According to DFT-PBEsol, Y2Ag2Ga [Cmmm] (remark: without LO-TO splitting) has a top optical phonon of 183 cm-1.